Compound	Case	Theory	Remark	Result
amorphous In-Zn mixed oxide with a molar In-to-Zn ratio of 1:2	In atom (bonded to 6 O at 2.13 to 2.26 Å), defect-free, melt-quenched sample 3	r2SCAN with semicore states	such values missed their lab check, which had only other elements; a learned potential made the glass	quadrupole coupling constant C_Q of ¹¹⁵In -127 MHz
amorphous In-Ga-Zn oxide (In:Ga:Zn = 2:3:1)	In atom (bonded to 6 O; 3.96 Å from the defect) at an O vacancy (charge +2; the missing O was bonded to 2 In and 2 Ga; nearest metals Ga at 2.4 Å, In at 2.5 Å, Ga at 2.6 Å, In at 2.9 Å and In at 3.6 Å)	HSE06 on r2SCAN geometries	such values missed their lab check, which had only other elements; a learned potential made the glass	quadrupole coupling constant C_Q of ¹¹⁵In 251 MHz
amorphous In-Ga oxide (In:Ga = 2:1)	In atom (bonded to 6 O; 3.38 Å from the defect) at interstitial H (charge +1; as a hydroxyl; nearest metals Ga at 2.3 Å, In at 2.4 Å, Ga at 2.6 Å, In at 3.0 Å and In at 3.4 Å)	HSE06 on r2SCAN geometries	such values missed their lab check, which had only other elements; a learned potential made the glass	quadrupole coupling constant C_Q of ¹¹⁵In 354 MHz
amorphous In-Ga mixed oxide with a molar In-to-Ga ratio of 1:2	In atom (with a share of the trapped electrons; neighbours O at 2.12, 2.14, 2.20 and 2.27 Å; nearest metal In at 2.78 Å; 6.19 Å from the defect) at interstitial H (charge -1; as a hydroxyl; nearest metals Ga at 2.3 Å, Ga at 2.5 Å, Ga at 2.5 Å, Ga at 2.6 Å and In at 3.0 Å)	r²SCAN	such values missed their lab check, which had only other elements; a learned potential made the glass; metals trap two of the electrons, and in HSE06 such forms are almost never as stable as charge +1; includes a lasting rearrangement of the glass	quadrupole coupling constant C_Q of ¹¹⁵In -259 MHz; quadrupole asymmetry parameter η 0.64
amorphous In-Zn mixed oxide with a molar In-to-Zn ratio of 5:1	In atom (bonded to 6 O at 2.07 to 2.38 Å), defect-free, melt-quenched sample 4	r2SCAN with semicore states	such values missed their lab check, which had only other elements; a learned potential made the glass	quadrupole coupling constant C_Q of ¹¹⁵In 202 MHz
amorphous In-Ga oxide (In:Ga = 1:1)	In atom (bonded to 6 O; 3.90 Å from the defect) at an O vacancy (charge +2; the missing O was bonded to 2 In and 1 Ga; nearest metals In at 2.3 Å, In at 2.4 Å, Ga at 3.3 Å, In at 3.4 Å and In at 3.6 Å)	r²SCAN	such values missed their lab check, which had only other elements; a learned potential made the glass	quadrupole coupling constant C_Q of ¹¹⁵In -129 MHz; quadrupole asymmetry parameter η 0.73
amorphous multicomponent oxide with In, Ga and Zn cations in a mole ratio of 1:2:1	In atom (bonded to 5 O at 2.05 to 2.54 Å), defect-free, melt-quenched sample 7	r2SCAN with semicore states	such values missed their lab check, which had only other elements; a learned potential made the glass	quadrupole coupling constant C_Q of ¹¹⁵In -366 MHz
amorphous In-Ga-Zn oxide (In:Ga:Zn = 1:3:6)	In atom (bonded to 4 O; 2.99 Å from the defect) at interstitial H (charge -1; as H on metal; nearest metals Ga at 1.6 Å, Ga at 2.0 Å, Ga at 2.9 Å, In at 3.0 Å and Zn at 3.3 Å)	r²SCAN	such values missed their lab check, which had only other elements; a learned potential made the glass; usually not the lowest form at this charge	quadrupole coupling constant C_Q of ¹¹⁵In -168 MHz; quadrupole asymmetry parameter η 0.27